{"compound": "monoclinic Y₂Mg₃Ni₂", "space_group": "C2/m, monoclinic", "method": "r2SCAN", "optical dielectric constant (real part, 633 nm)": -7.0, "ε_2 at 633 nm": 14}
{"compound": "cubic MgZr₆In", "space_group": "Pm-3, cubic", "method": "r2SCAN", "optical dielectric constant (real part, 633 nm)": -9.9, "ε_2 at 633 nm": 21}
{"compound": "trigonal ScZr₂N₃", "space_group": "P-3m1, trigonal", "method": "r2SCAN", "optical dielectric constant (real part, 633 nm)": -8.5, "ε_2 at 633 nm": 2.0}
{"compound": "SrZrPd2", "space_group": "P4/mmm", "method": "r2SCAN", "optical dielectric constant (real part, 633 nm)": -3.7, "ε_2 at 633 nm": 15}
{"compound": "hexagonal Hf₃Zr₃AuSb₂", "space_group": "P-62m, hexagonal", "method": "r2SCAN", "optical dielectric constant (real part, 633 nm)": 1.1, "ε_2 at 633 nm": 20}
{"compound": "cubic TaTc", "space_group": "Pm-3m, cubic", "method": "r2SCAN", "optical dielectric constant (real part, 633 nm)": 32, "ε_2 at 633 nm": 37}
{"compound": "tetragonal CaAg₈Al₄", "space_group": "I4/mmm, tetragonal", "method": "r2SCAN", "optical dielectric constant (real part, 633 nm)": -13, "ε_2 at 633 nm": 17}
{"compound": "orthorhombic Sc₂IrPdAl₄", "space_group": "Amm2, orthorhombic", "method": "r2SCAN", "optical dielectric constant (real part, 633 nm)": -2.5, "ε_2 at 633 nm": 17}
{"compound": "orthorhombic Rh₅Ga₂As", "space_group": "Pbam, orthorhombic", "method": "r2SCAN", "optical dielectric constant (real part, 633 nm)": 1.4, "ε_2 at 633 nm": 29}
{"compound": "Ca2Ag3Zn", "space_group": "Fmmm", "method": "r2SCAN", "optical dielectric constant (real part, 633 nm)": -11, "ε_2 at 633 nm": 8.8}
{"compound": "cubic ZnInGaSn", "space_group": "F-43m, cubic", "method": "r2SCAN", "optical dielectric constant (real part, 633 nm)": -52, "ε_2 at 633 nm": 15}
{"compound": "orthorhombic ScNiGa", "space_group": "Pnma, orthorhombic", "method": "r2SCAN", "optical dielectric constant (real part, 633 nm)": -0.29, "ε_2 at 633 nm": 20}
{"compound": "orthorhombic Au₂In₂Bi", "space_group": "Cmc2₁, orthorhombic", "method": "r2SCAN", "optical dielectric constant (real part, 633 nm)": -25, "ε_2 at 633 nm": 27}
{"compound": "BaAgAuSb2", "space_group": "I-4m2", "method": "r2SCAN+rVV10", "optical dielectric constant (real part, 633 nm)": 3.7, "ε_2 at 633 nm": 17}
{"compound": "CoZnGe", "space_group": "P4/nmm", "method": "r2SCAN", "optical dielectric constant (real part, 633 nm)": 2.2, "ε_2 at 633 nm": 13}
{"compound": "hexagonal Hf₃Ti₂As₃", "space_group": "P6₃/mcm, hexagonal", "method": "r2SCAN", "optical dielectric constant (real part, 633 nm)": 2.0, "ε_2 at 633 nm": 19}
{"compound": "tetragonal CaCu₄Zn₄", "space_group": "I4/m, tetragonal", "method": "r2SCAN", "optical dielectric constant (real part, 633 nm)": -15, "ε_2 at 633 nm": 9.6}
{"compound": "orthorhombic La₂Mg₄RhPt", "space_group": "Amm2, orthorhombic", "method": "r2SCAN", "optical dielectric constant (real part, 633 nm)": -0.10, "ε_2 at 633 nm": 21}
{"compound": "rhombohedral Sc₂Mg₂Zn₁₅", "space_group": "R-3m, rhombohedral", "method": "r2SCAN", "optical dielectric constant (real part, 633 nm)": 3.0, "ε_2 at 633 nm": 32}
{"compound": "tetragonal Sr₂Ni₄Ga₃Si", "space_group": "P-4m2, tetragonal", "method": "r2SCAN", "optical dielectric constant (real part, 633 nm)": -10, "ε_2 at 633 nm": 14}
{"compound": "BaSrSnGe", "space_group": "Amm2", "method": "r2SCAN", "optical dielectric constant (real part, 633 nm)": 14, "ε_2 at 633 nm": 15}
{"compound": "La4Pt2I3", "space_group": "P-3m1", "method": "r2SCAN+rVV10", "optical dielectric constant (real part, 633 nm)": 1.5, "ε_2 at 633 nm": 5.6}
{"compound": "La3TlC", "space_group": "Pm-3m", "method": "r2SCAN", "optical dielectric constant (real part, 633 nm)": 0.77, "ε_2 at 633 nm": 19}
{"compound": "CsAgPb2Cl7", "space_group": "I-4m2", "method": "r2SCAN+rVV10", "optical dielectric constant (real part, 633 nm)": 3.4, "ε_2 at 633 nm": 0.82}